DFT results

With r2SCAN on HSE06 geometries, we obtain for C incorporated on the O sublattice (CO) in α-Al2O3 (charge +1, spin 1/2, about C1 symmetry, nucleus: Al with 5 O at 1.87 to 2.02 Å and 1 C at 1.94 Å, 1.94 Å from the atom with the most spin) (remark: this charge is never the stable one) a quadrupole coupling eQVzz/h of ²⁷Al of -12.3 MHz and a net spin on the atom (in its Voronoi cell) of -0.003 electrons.

With r2SCAN on HSE06 geometries, we obtain for the complex formed by a vacancy on the N sublattice and O incorporated on the N sublattice (VN–ON) in wurtzite AlN in P63mc (charge +1, spin 1/2, about Cs symmetry, nucleus: Al with 3 N at 1.88 to 1.92 Å, 2.92 Å from the atom with the most spin) a quadrupole coupling eQVzz/h of ²⁷Al of 8.46 MHz and a net spin on the atom (in its Voronoi cell) of 0.097 electrons.